Calculated properties

## Ir2PtZn4 (#65)
SevenNet-l3i5 (machine-learned potential) results
shear modulus (Hill average): 45.25 GPa
Young's modulus (Hill average): 123.8 GPa
Poisson's ratio (Hill average): 0.367
longitudinal speed of sound in a polycrystal: 4.118 km/s
transverse speed of sound in a polycrystal: 1.885 km/s
elastic Debye temperature: 252.8 K